Calculations on Bi₂InLiCs₂ (Ibam, orthorhombic) with r2SCAN+rVV10 yield a principal component of the electric field gradient at the cesium site of -2.06 ×10²¹ V/m², a η of the EFG at Cs of 0.35, a modulus of the cesium nuclear quadrupole coupling e²Qq/h of 0.171 MHz, a highest Cs NQR frequency of 0.036 MHz, a principal component of the electric field gradient at the lithium site of -0.057 ×10²¹ V/m² and a η of the EFG at Li of 1.

Calculations on Ag₄PtPd₃ (Immm, orthorhombic) with r²SCAN yield an ε_2^inter(3 eV) of 9.5 and an ε_2^inter(5 eV) of 4.5.

Calculations on CaPd2F8 (C2/m) with r²SCAN yield an average QTAIM atomic volume of Ca of 12.1 Å3, an average QTAIM atomic volume of Pd of 12.5 Å3 and an average QTAIM atomic volume of F of 14.9 Å3.

Calculations on C20H20N2O8Zn (P-1) with r2SCAN+rVV10 yield a G-modulus of 9.4 GPa, a modulus of elasticity in tension of 24.9 GPa, a Poisson coefficient of 0.32, a theoretical density of 1.80 g cm⁻³, an inverse volume compressibility of 20.4 GPa and an elastic anisotropy (universal index) of 5.2.

With r2SCAN+rVV10, we obtain for ThCe₂Cs₃Te₆ (C2/m, monoclinic) a calculated E_g of 0.00 eV.

Calculations on Sc₆YS₈ (Fm3̄m, cubic) with r²SCAN yield an average QTAIM atomic volume of Y of 13.6 Å3, an average QTAIM atomic volume of Sc of 10.7 Å3 and an average QTAIM atomic volume of S of 26.0 Å3.

With r2SCAN+U, we obtain for CoCuAg₂F₆ (P2₁/c, monoclinic) an electron effective mass m_n* (density of states) of 2.2 m_e, an effective conduction band density of states (300 K) of 8.1e+19 cm⁻³, an energy separation to the next conduction band of the same spin of 0.16 eV, a separation between E_c↑ and E_c↓ of 0.96 eV, a m_h of 2.1 m_e and a m_h* (DOS) of 3.4 m_e.

Calculations on tetragonal SrZrO3 (I4/mcm) with r²SCAN yield a 4d-projected electron count per Zr site in the occupied bands of 1.8, a DOS-weighted average of E − E_VBM over occupied Zr 4d states of -2.66 eV, a 2p-projected electron count per O site in the occupied bands of 5.1 and a DOS-weighted average of E − E_VBM over occupied O 2p states of -1.57 eV.